At the optB88-vdW//rev-vdW-DF2 level, the reaction Rh(acac)(cod)* → Rh(cod)* + acac* on Rh(211) (acac: acetylacetonate, cod: 1,5-cyclooctadiene) (remark: the same calculation in rev-vdW-DF2 missed its lab check; the barrier may be too low, as DFT didn't follow the whole path) shows an activation energy from the adsorbed reactant of 0.22 eV and an energy of the activated complex relative to the reactant in the gas phase of -3.24 eV.